Q: What does HSE06 with r2SCAN's spin-orbit shift give for WSeS on WSe2?
A: The calculated bandgap of the bottom layer is 1.720 eV and the calculated bandgap of the top layer is 1.904 eV.

Q: What does HSE06 with r2SCAN's spin-orbit shift give for WTe2 on MoS2?
A: The calculated bandgap of the bottom layer is 2.074 eV and the calculated bandgap of the top layer is 1.139 eV.

Q: What does HSE06 with r2SCAN's spin-orbit shift give for a SnS₂/WS₂ heterobilayer?
A: The calculated bandgap of the bottom layer is 2.044 eV and the calculated bandgap of the top layer is 2.457 eV.

Q: What does HSE06 with r2SCAN's spin-orbit shift give for a MoSSe/MoSe₂ heterobilayer?
A: The calculated bandgap of the bottom layer is 1.795 eV and the calculated bandgap of the top layer is 1.938 eV.

Q: What does HSE06 with r2SCAN's spin-orbit shift give for a MoSeTe/Mo₀.₅W₀.₅Te₂ heterobilayer?
A: The calculated bandgap of the bottom layer is 1.286 eV and the calculated bandgap of the top layer is 1.592 eV.

Task: estimate the HSE06 with r2SCAN's spin-orbit shift result for Mo0.25W0.75Te2 on In2Se3-oct (remark: unreliable, as it has next to no gap).
Answer: calculated bandgap of the bottom layer 1.504 eV and calculated bandgap of the top layer 1.223 eV

Q: What does HSE06 with r2SCAN's spin-orbit shift give for a HfNI/phosphorene heterobilayer?
A: The calculated bandgap of the bottom layer is 1.554 eV and the calculated bandgap of the top layer is 1.367 eV.

Q: What does HSE06 with r2SCAN's spin-orbit shift give for a ZrNBr/PtSSe heterobilayer?
A: The calculated bandgap of the bottom layer is 2.111 eV and the calculated bandgap of the top layer is 2.579 eV.

Task: estimate the HSE06 with r2SCAN's spin-orbit shift result for a GeS/PtSTe heterobilayer.
Answer: calculated bandgap of the bottom layer 1.230 eV and calculated bandgap of the top layer 2.380 eV

Task: estimate the HSE06 with r2SCAN's spin-orbit shift result for a ZrSeS/PtSe₂ heterobilayer.
Answer: calculated bandgap of the bottom layer 1.741 eV and calculated bandgap of the top layer 1.376 eV

Q: What does HSE06 with r2SCAN's spin-orbit shift give for a Mo₀.₂₅W₀.₇₅S₂/PtS₂ heterobilayer?
A: The calculated bandgap of the bottom layer is 2.621 eV and the calculated bandgap of the top layer is 2.048 eV.

Task: estimate the HSE06 with r2SCAN's spin-orbit shift result for a WS₂/ZrS₂ heterobilayer.
Answer: calculated bandgap of the bottom layer 1.981 eV and calculated bandgap of the top layer 2.044 eV

Task: estimate the HSE06 with r2SCAN's spin-orbit shift result for a Mo₀.₅W₀.₅Se₂/CdI₂ heterobilayer.
Answer: calculated bandgap of the bottom layer 3.116 eV and calculated bandgap of the top layer 1.759 eV

Task: estimate the HSE06 with r2SCAN's spin-orbit shift result for a WTeSe/ZrS₂ heterobilayer.
Answer: calculated bandgap of the bottom layer 1.981 eV and calculated bandgap of the top layer 1.493 eV

Task: estimate the HSE06 with r2SCAN's spin-orbit shift result for a Mo₀.₂₅W₀.₇₅Te₂/HfS₂ heterobilayer (remark: unreliable, as it has next to no gap).
Answer: calculated bandgap of the bottom layer 2.007 eV and calculated bandgap of the top layer 1.223 eV

Task: estimate the HSE06 with r2SCAN's spin-orbit shift result for a MoSTe/PdSe₂ heterobilayer.
Answer: calculated bandgap of the bottom layer 2.252 eV and calculated bandgap of the top layer 1.490 eV

Task: estimate the HSE06 with r2SCAN's spin-orbit shift result for a Mo₀.₅W₀.₅Te₂/HfSeS heterobilayer.
Answer: calculated bandgap of the bottom layer 1.411 eV and calculated bandgap of the top layer 1.286 eV

Q: What does HSE06 with r2SCAN's spin-orbit shift give for arsenene on PtO2?
A: The calculated bandgap of the bottom layer is 3.429 eV and the calculated bandgap of the top layer is 2.117 eV.

Q: What does HSE06 with r2SCAN's spin-orbit shift give for ZrNBr on MoSe2?
A: The calculated bandgap of the bottom layer is 1.795 eV and the calculated bandgap of the top layer is 2.579 eV.

Task: estimate the HSE06 with r2SCAN's spin-orbit shift result for ZrSeS on PtSeTe (remark: unreliable, as it has next to no gap).
Answer: calculated bandgap of the bottom layer 1.131 eV and calculated bandgap of the top layer 1.376 eV

Task: estimate the HSE06 with r2SCAN's spin-orbit shift result for a Mo₀.₂₅W₀.₇₅Te₂/PtSe₂ heterobilayer.
Answer: calculated bandgap of the bottom layer 1.741 eV and calculated bandgap of the top layer 1.223 eV

Q: What does HSE06 with r2SCAN's spin-orbit shift give for a SnS₂/WSe₂ heterobilayer?
A: The calculated bandgap of the bottom layer is 1.720 eV and the calculated bandgap of the top layer is 2.457 eV.

Q: What does HSE06 with r2SCAN's spin-orbit shift give for a SnSe₂/In2Se3-oct heterobilayer?
A: The calculated bandgap of the bottom layer is 1.504 eV and the calculated bandgap of the top layer is 1.452 eV.

Task: estimate the HSE06 with r2SCAN's spin-orbit shift result for ZrSSe on WSe2.
Answer: calculated bandgap of the bottom layer 1.720 eV and calculated bandgap of the top layer 1.376 eV

Task: estimate the HSE06 with r2SCAN's spin-orbit shift result for a ZrSe₂/Mo₀.₂₅W₀.₇₅Te₂ heterobilayer (remark: unreliable, as it has next to no gap).
Answer: calculated bandgap of the bottom layer 1.223 eV and calculated bandgap of the top layer 1.075 eV

Q: What does HSE06 with r2SCAN's spin-orbit shift give for a MgPSe₃/InSe heterobilayer?
A: The calculated bandgap of the bottom layer is 2.388 eV and the calculated bandgap of the top layer is 3.039 eV.

Q: What does HSE06 with r2SCAN's spin-orbit shift give for a PtSSe/ZrSeS heterobilayer?
A: The calculated bandgap of the bottom layer is 1.376 eV and the calculated bandgap of the top layer is 2.111 eV.

Q: What does HSE06 with r2SCAN's spin-orbit shift give for a WTeS/ZrS₂ heterobilayer?
A: The calculated bandgap of the bottom layer is 1.981 eV and the calculated bandgap of the top layer is 1.649 eV.

Q: What does HSE06 with r2SCAN's spin-orbit shift give for arsenene on Sb2Te2Se?
A: The calculated bandgap of the bottom layer is 0.762 eV and the calculated bandgap of the top layer is 2.117 eV.

Q: What does HSE06 with r2SCAN's spin-orbit shift give for a MoTe₂/SnSe₂ heterobilayer (remark: unreliable, as it has next to no gap)?
A: The calculated bandgap of the bottom layer is 1.452 eV and the calculated bandgap of the top layer is 1.367 eV.

Task: estimate the HSE06 with r2SCAN's spin-orbit shift result for a MoSeTe/Mo₀.₇₅W₀.₂₅S₂ heterobilayer.
Answer: calculated bandgap of the bottom layer 2.064 eV and calculated bandgap of the top layer 1.592 eV

Q: What does HSE06 with r2SCAN's spin-orbit shift give for a WS₂/SbI₃ heterobilayer?
A: The calculated bandgap of the bottom layer is 2.416 eV and the calculated bandgap of the top layer is 2.044 eV.